Calculations on Li17Zr9N17 (Cm) with HSE06 yield a computed energy band gap of 1.48 eV.